Q: What does r2SCAN meta-GGA give for orthorhombic Sr<sub>2</sub>AuF<sub>6</sub> (strontium gold fluoride) (space group Cmce, no. 64) (temperature: 300 K)?
A: The phonon thermal conductivity along the a axis is 2.8 W m-1 K-1, the b-axis lattice thermal conductivity is 3.3 W m-1 K-1 and the κ<sub>L</sub> along c is 3.3 W m-1 K-1.

Task: estimate the r²SCAN+U result for monoclinic MnZr<sub>2</sub>TaO<sub>8</sub> (manganese zirconium tantalum oxide) (space group C2/m, no. 12) (temperature: 600 K).
Answer: lattice thermal conductivity 3.7 W m-1 K-1, isotopically pure κ<sub>ph</sub> 3.7 W m-1 K-1, lattice thermal conductivity at a grain size of 100 nm 3.2 W m-1 K-1, phononic thermal diffusivity 1.2 mm²/s, constant-volume volumetric heat capacity ρc_v 3.19 MJ/(m³ K) and anharmonic linewidth/frequency (heat-capacity-weighted, %) 6.4